DFT results

Q: What does PBE give for antifluorite Li2Se ((110) biaxial strain, ε = +1%)?
A: The static permittivity is 8.4.

Q: What does r²SCAN give for ordered Ta0.2Nb0.8N (P-6m2) (ε_[11-20] = -1%, uniaxial)?
A: The density of states within about 0.2 eV of the Fermi level is 0.064 states/eV per atom, the energy relative to the unstrained cell is 1.874 meV/atom and the uniaxial stress, positive in tension is -5.462 GPa.

Q: What does r²SCAN+rVV10 give for BaCaCr2O6 (P4/mmm) (spin-unpolarized)?
A: The density of states within about 0.2 eV of the Fermi level is 0.598 states/eV per atom.

Q: What does GFN1-xTB (tight binding) give for a nanosheet of PbSe (-2% in-plane biaxial strain)?
A: The lowest optical phonon at the zone centre (negative if imaginary) is 45.20 cm⁻¹.

Task: estimate the GLLB-SC result for PbGeSSe (Pmn2_1).
Answer: mean electron mass 0.18 m_e

Q: What does r²SCAN give for a nanosheet of ScTeCl?
A: The mean electron mass is 0.88 m_e.

Q: What does PBEsol give for ordered Sn0.5Si0.5O2 (P2_1) (strained +5.4% in shear between [100] and [010])?
A: The energy relative to the unstrained cell is 2.552 meV/atom and the shear stress is 1.021 GPa.

Task: estimate the PBEsol result for NiV2 (Fm-3m).
Answer: density of states within about 0.2 eV of the Fermi level 1.820 states/eV per atom, mean Fermi velocity 2.450 10⁵ m/s, elastic constant C11 199.9 GPa, elastic constant C12 161.0 GPa and elastic constant C44 -8.27 GPa